Computed values

Q: What does HSE06 give for a Nb-on-Zr substitution in monoclinic zirconium dioxide (charge 0, spin 1/2, about C1 symmetry, nucleus: Zr with 7 O at 2.04 to 2.28 Å, 3.32 Å from the atom with the most spin) (remark: hardly checked against measurements for such a metal; the isotropic part is numerically unsure by about 3 MHz; the isotropic part lacks core polarization)?
A: The isotropic ⁹¹Zr hyperfine coupling a is -4.01 MHz.

Q: What does DD-PBE0 on HSE06 geometries give for a Sc-on-Hf substitution neighboring a missing O atom in HZO [Pc] (polar orthorhombic phase, Hf and Zr in alternate (001) planes, charge +2, spin 1/2, on the O site with 2 Hf and 1 Zr at a mean 2.11 Å, about C1 symmetry, nucleus: Zr with 7 O at 2.09 to 2.22 Å, 2.17 Å from the atom with the most spin) (remark: the isotropic part is numerically unsure by about 3 MHz; the isotropic part lacks core polarization)?
A: The isotropic ⁹¹Zr hyperfine coupling a is 11.9 MHz.

Q: What does r2SCAN on HSE06 geometries give for Si on Al's site next to Zr on Al's site in wurtzite AlN [P63mc] (charge 0, spin 1, about C1 symmetry, nucleus: Zr with 5 N at 2.12 to 2.67 Å, part of the defect and with the most spin) (remark: hardly checked against measurements for such a metal; much of the isotropic part may be the PAW potential's error; the isotropic part is numerically unsure by about 3 MHz; the orbital term is left out, and may be large; the isotropic part lacks core polarization; in a test radical the isotropic part was over 25% off the all-electron value)?
A: The isotropic ⁹¹Zr hyperfine coupling a is 49.3 MHz.

Q: What does PBEsol on HSE06 geometries give for a S-on-O substitution neighboring a Zr-on-Hf substitution in baddeleyite-type hafnia (charge -1, spin 1/2, on the O site with 3 Hf at a mean 2.08 Å, about C1 symmetry, nucleus: Zr with 6 O at 2.18 to 2.28 Å and 1 S at 2.40 Å, part of the defect and with the most spin) (remark: hardly checked against measurements for such a metal; much of the isotropic part may be the PAW potential's error; the isotropic part is numerically unsure by about 3 MHz; the orbital term is left out, and may be large; the isotropic part lacks core polarization)?
A: The isotropic ⁹¹Zr hyperfine coupling a is 46.3 MHz.